Simulation summary

| crystal | symmetry | theory | result |
|---|---|---|---|
| AgAlHg2S4 | I-42m | DFT (r2SCAN) | volume 23.5 Å³ per atom |
| Au4AlSn5 | C2/m | DFT (r2SCAN) | ε′(633 nm) -16; imaginary permittivity ε″ at 633 nm 23 |
| As2RuSr | P4/nmm | DFT (r2SCAN) | absorption cross section per particle volume (C_abs/V) for a small sphere immersed in water, 400 to 700 nm 20 μm²/μm³; absorption cross section per particle volume (C_abs/V) for a small sphere immersed in water, 700 to 1350 nm 5.8 μm²/μm³ |
| Br2EuF | P63/mmc | hybrid DFT (HSE06) | computed Eg^dir 1.00 eV |
| HgV2(P2O7)2 | P-1 | hybrid DFT (HSE06) | largest magnitude of the magnetisation integrated over one V-centred atomic sphere 1.54 Bohr magnetons |
| BrCd | C2/m | DFT (r2SCAN) | r2SCAN band gap without spin-orbit coupling 2.54 eV |
| Mg2Zn16Ga | R3m | DFT (r2SCAN) | interband contribution to ε2 at 3 eV 11; interband contribution to ε2 at 5 eV 2.0 |
| Cs4CuAuAs2 | C2/m | r²SCAN+rVV10 | average Cs Bader charge 0.70 e; average Cu Bader charge -0.09 e; average Au Bader charge -0.59 e; average As Bader charge -1.05 e |